Simulation summary

At the r2SCAN with independent particles and HSE06's gap level, ilmenite NaSbO₃ (gap: HSE06, wavelength: 589, thickness: 500) shows a spread of the onset of absorption between polarisations of 0.05 eV, an absorption coefficient at 589 nm of 0.00 per μm, an electronic permittivity by independent particles of 3.08 and a Abbe number of 42.2.
At the r2SCAN+rVV10 with independent particles and HSE06's gap level, ordered CsBr₂.₂₅Cl₀.₇₅ (Pm) (gap: HSE06, wavelength: 589, thickness: 500) shows a spread of the onset of absorption between polarisations of 0.33 eV, an absorption coefficient at 589 nm of 0.00 per μm, a limiting solar efficiency of a film 500 nm thick of 1.4 %, an electronic permittivity by independent particles of 3.95 and a Abbe number of 10.5.
According to an independent-particle absorption spectrum (r2SCAN, shifted to HSE06's gap), LuAlO3 (R3c) has a spread of the onset of absorption between polarisations of 0.39 eV, an absorption coefficient at 589 nm of 0.00 per μm, a birefringence at 589 nm of 0.038 and a calculated height of the onset of absorption above the band gap of 0.10 eV.
At the r2SCAN with independent particles and G0W0's gap level, LiTaMoO6 (P21/c) (gap: G0W0, wavelength: 285, thickness: 500) shows a spread of the onset of absorption between polarisations of 0.13 eV, an absorption coefficient at 285 nm of 34.87 per μm, an electronic permittivity by independent particles of 5.77 and a Abbe number of 15.3.
At the r2SCAN with independent particles and HSE06's gap level, LiZnO (R-3m) shows a spread of the onset of absorption between polarisations of 0.01 eV.
According to r2SCAN with independent particles and G0W0's gap, ScSBr (Pmmn) (gap: G0W0, wavelength: 589, thickness: 500) has a spread of the onset of absorption between polarisations of 0.40 eV, an absorption coefficient at 589 nm of 0.00 per μm, an electronic permittivity by independent particles of 4.51 and a Abbe number of 17.7.
According to r2SCAN with independent particles and HSE06's gap, Ca₂PdTiO₆ (P2₁/m) (gap: HSE06, wavelength: 589, thickness: 500) has a spread of the onset of absorption between polarisations of 0.09 eV, an absorption coefficient at 589 nm of 0.40 per μm, a limiting solar efficiency of a film 500 nm thick of 16.7 % and an electronic permittivity by independent particles of 7.09.
At the r2SCAN with independent particles and HSE06's gap level, KCuO (Cmcm) shows a spread of the onset of absorption between polarisations of 1.82 eV.
According to r2SCAN with independent particles and r2SCAN's gap, HfGeTe₄ (Pmn2₁) (gap: own, wavelength: 589, thickness: 500) has a spread of the onset of absorption between polarisations of 0.30 eV, an absorption coefficient at 589 nm of 25.09 per μm, a limiting solar efficiency of a film 500 nm thick of 24.4 % and an electronic permittivity by independent particles of 11.96.
According to r2SCAN with independent particles and HSE06's gap, LiYSe₂ (Cm) (gap: HSE06, wavelength: 589, thickness: 500) has a spread of the onset of absorption between polarisations of 0.38 eV, an absorption coefficient at 589 nm of 0.02 per μm, a limiting solar efficiency of a film 500 nm thick of 4.6 % and an electronic permittivity by independent particles of 6.04.
At the r2SCAN with independent particles and HSE06's gap level, CsCuO (Cmcm) shows a spread of the onset of absorption between polarisations of 1.43 eV.
According to PBEsol with independent particles and HSE06's gap, Ba₂MgMoN₄ (P3₁21) (gap: HSE06, wavelength: 589, thickness: 500) has a spread of the onset of absorption between polarisations of 0.10 eV, an absorption coefficient at 589 nm of 0.00 per μm, an electronic permittivity by independent particles of 5.82 and a Abbe number of 14.6.